formula	space group	theory	result
P2S3	C2/m	GW (G0W0 from r²SCAN)	computed energy gap 0.70 eV
NbW4	C2/m, monoclinic	r²SCAN+rVV10	volume 16.1 Å^3/atom
LaNiGe3	Cmmm, orthorhombic	r2SCAN	bulk elastic modulus 98 GPa
Rb3BAs2	C2/c, monoclinic	G0W0 from r²SCAN	computed E_g,dir − E_g (G0W0, no excitonic effects) 0.38 eV